Ba$_2$HfReO$_6$ (Fm$\bar{3}$m, no. 225)
functional: r2SCAN
theoretical density: 8.79 g/cm3
cohesion energy: 6.49 eV/atom

Mg$_5$S$_4$F$_2$ (P$\bar{4}$m2, no. 115)
functional: PBE
theoretical density: 2.66 g/cm3
cohesion energy: 3.97 eV/atom